Simulation summary

Task: estimate the PBE result for Si3N2P2 (space group P2_1/m, no. 11) (remark: doubtful: it includes the strain energy of another functional's geometry).
Answer: formation energy from the elements -0.34 eV atom⁻¹

Task: estimate the rev-vdW-DF2 result for ordered In0.5Ga0.5O (space group R3m, no. 160).
Answer: formation energy from the elements -1.43 eV atom⁻¹

Task: estimate the revPBE result for the sodium magnesium arsenide NaMgAs (space group P4/nmm, no. 129).
Answer: formation energy from the elements -0.64 eV atom⁻¹

Q: What does SevenNet-l3i5 (machine-learned potential) give for CaH2GeO4 (space group I-42d, no. 122)?
A: The formation energy from the elements is -1.83 eV atom⁻¹.

Task: estimate the PET-MAD-S 1.6 (machine-learned potential) result for the indium gallium aluminum nitride InGa3Al2N6 (space group Cm, no. 8).
Answer: formation energy from the elements -0.87 eV atom⁻¹

Q: What does PBE give for the scandium indium nitride Sc4In3N7 (space group R-3m, no. 166) (R-3m order with 14% unlike pairs)?
A: The formation energy from the elements is -0.95 eV atom⁻¹.

Q: What does PBE give for the yttrium indium oxide YInO3 (space group R32, no. 155) (remark: doubtful: it includes the strain energy of another functional's geometry)?
A: The formation energy from the elements is -2.49 eV atom⁻¹.

Q: What does PBEsol give for the hafnium tungsten selenide HfWSe5 (space group I4mm, no. 107)?
A: The formation energy from the elements is -0.15 eV atom⁻¹.

Q: What does MACE-MPA-0+D3(BJ) (machine-learned potential) give for AgAsBr4 (space group C2/m, no. 12)?
A: The formation energy from the elements is -0.64 eV atom⁻¹.

Task: estimate the r²SCAN result for Ti2NbCN2 (space group Amm2, no. 38).
Answer: formation energy from the elements -1.49 eV atom⁻¹

Task: estimate the PBEsol result for the lutetium indium gallium oxide LuInGa2O6 (space group P-3m1, no. 164).
Answer: formation energy from the elements -2.36 eV atom⁻¹

Q: What does rSCAN give for BiRuO3 (space group P4mm) (remark: doubtful: it includes the strain energy of another functional's geometry)?
A: The formation energy from the elements is -0.97 eV atom⁻¹.